{"compound": "In3GaAlAs2Sb3", "space_group": "Cm, No. 8", "method": "hybrid DFT (HSE06)", "harmonic mean of the directional hole effective masses [mₑ]": 0.092, "enthalpy of mixing ΔH_mix from the Cm end members Ga4AlAs2Sb3 and In4AlAs2Sb3 [meV per atom]": 2.479}
{"compound": "AuAlSe2O8", "space_group": "C2/m, No. 12", "method": "DFT (r2SCAN)", "remark": "doubtful", "harmonic mean of the directional hole effective masses [mₑ]": 4.503}
{"compound": "Ca2AgCuS4", "space_group": "C2/m, No. 12", "method": "hybrid DFT (HSE06)", "remark": "doubtful", "harmonic mean of the directional hole effective masses [mₑ]": 0.504}
{"compound": "CsRbCdZn2O4", "space_group": "Cm", "method": "DFT (LDA)", "remark": "doubtful", "harmonic mean of the directional hole effective masses [mₑ]": 1.663}
{"compound": "Ag2HgSnS2TeSe", "space_group": "P1", "method": "HLE17", "remark": "doubtful", "harmonic mean of the directional hole effective masses [mₑ]": 0.262}
{"compound": "Ga5P4Sb", "space_group": "Imm2, No. 44", "method": "GLLB-SC", "harmonic mean of the directional hole effective masses [mₑ]": 0.289}
{"compound": "Cs2Ag2HfSe3S", "space_group": "P1, No. 1", "method": "DFT-PBEsol", "remark": "doubtful", "harmonic mean of the directional hole effective masses [mₑ]": 0.802}
{"compound": "BaHfAs2O8", "space_group": "C2/m, No. 12", "method": "r²SCAN+D3(BJ)", "remark": "doubtful", "harmonic mean of the directional hole effective masses [mₑ]": 3.655}
{"compound": "LaYBi2O4Se2", "space_group": "Amm2, No. 38", "method": "MVS", "harmonic mean of the directional hole effective masses [mₑ]": 0.862}
{"compound": "Ba2PbGeO6", "space_group": "P21, No. 4", "method": "hybrid DFT (HSE06)", "remark": "doubtful", "harmonic mean of the directional hole effective masses [mₑ]": 3.857}
{"compound": "Cu2GaAlSe3S", "space_group": "P1, No. 1", "method": "DFT-PBEsol", "harmonic mean of the directional hole effective masses [mₑ]": 0.278, "shear modulus (VRH average) [GPa]": 31.79, "modulus of elasticity (Hill average) [GPa]": 83.70, "maximum zone-centre vibrational frequency of the computational cell [cm-1]": 404.7, "enthalpy of mixing ΔH_mix from the I-4 end members Cu2GaAlSe4 and Cu2GaAlS4 [meV per atom]": 3.489, "isotropic Poisson ratio (VRH)": 0.316}
{"compound": "Sc2Hf2O7", "space_group": "C2/m", "method": "TASK", "harmonic mean of the directional hole effective masses [mₑ]": 2.176}
{"compound": "Ba4CaTe5", "space_group": "R-3m", "method": "optB88-vdW", "harmonic mean of the directional hole effective masses [mₑ]": 0.336, "shear modulus (VRH average) [GPa]": 20.35, "modulus of elasticity (Hill average) [GPa]": 51.02, "elastic modulus C11 [GPa]": 59.04, "elastic modulus C12 [GPa]": 18.46}
{"compound": "CdZn5S4Te2", "space_group": "P3m1, No. 156", "method": "WC", "remark": "doubtful: the gap is so narrow that the bands may be inverted", "harmonic mean of the directional hole effective masses [mₑ]": 0.228}
{"compound": "Zn4Mg2Se4TeS", "space_group": "Cm, No. 8", "method": "DFT-PBEsol", "remark": "doubtful", "harmonic mean of the directional hole effective masses [mₑ]": 0.423}
{"compound": "half-Heusler HfRhBi", "method": "mTASK", "harmonic mean of the directional hole effective masses [mₑ]": 0.181}